formula; space group; case; theory; remark; IP [eV]
ScSeS; P-1; (110) surface, 11.5 Å film; HISS; -; 6.86
Hf2Pt2S3Se5; -; As substituting for S (site 1 of 3) in a sheet, 1 in 9; r2SCAN+D3(BJ)-ATM; -; 5.88
yttrium gold oxide (YAuO); P4/nmm; (1 0 0) slab, film 9.5 angstroms in thickness; DFT (PBEsol); -; 3.72
CaVAs2O8(1 0 0); C2/m; film 8.0 angstroms in thickness; r2SCAN meta-GGA; -; 7.32
BaCaCdAsBi(1 1 0); Cmc2_1; film 8.9 angstroms in thickness; DFT-LDA; -; 3.56
Cd2HgSSe2; I-4m2; (100) surface, 8.5 Å film; DFT (PBEsol); -; 5.55
KGeF2Cl; P21/m; (010) surface, 5.9 Å film; DFT (PBEsol); -; 5.92
calcium hafnium oxide (Ca2HfO4); Pbam; (1 0 0) slab, film 8.5 angstroms in thickness; r2SCAN+SOC; -; 5.81
CaTlSbCl6; P312; (11-20) surface, 3.5 Å film; r2SCAN meta-GGA; -; 6.87
CoTeI; C2/m; two-dimensional (2D) nanosheet, 1-layer slab; rVV10; -; 5.08
hafnium germanate(1 0 0); P-42_1m; film 4.6 angstroms in thickness; WC; -; 7.73
Al2SiTe(1 1 0); I-42d; film 14.7 angstroms in thickness; HISS; -; 5.57
Hg4ZnSe2Te3(11-20); R3m; film 8.9 angstroms in thickness; r2SCAN meta-GGA; -; 5.34
Ga4N3P; R3m; (11-20) surface, 5.0 Å film; DFT (PBEsol); -; 5.20
copper sulphate; P2_1/m; two-dimensional (2D) nanosheet, 3L; HLE17; not the ground state; 9.87
HgZn4S3Se2(1 0 0); Imm2; film 3.9 angstroms in thickness; r2SCAN meta-GGA; -; 5.92
beryllium cadmium telluride (Be4CdTe5); I-4m2; (1 0 0) slab, film 8.1 angstroms in thickness; DFT (PBEsol); -; 4.89
cerium titanium oxide (CeTi2O6); P-31m; (11-20) slab, film 7.6 angstroms in thickness; MGGAC; -; 7.31
Cd5S2SeTe2(0 1 0); Cm; film 4.3 angstroms in thickness; DFT-LDA; -; 5.87
MgHg2SeTe2(0 1 0); Cm; film 4.5 angstroms in thickness; DFT (PBEsol); -; 5.43
Sb6S4Se2Te3; -; neutral S-on-Se antisite (3-fold site) in a sheet, 30-atom cell; HISS; doubtful; 5.48
Ir2S3; Pbcn; (010) surface, 12.0 Å film; HSE06 hybrid DFT; -; 5.87
rock-salt lead polonide(0 0 1); -; film 13.1 angstroms in thickness; r2SCAN meta-GGA; -; 4.63
scheelite erbium vanadate(0 0 1); -; film 5.5 angstroms in thickness; DFT (PBEsol); -; 6.90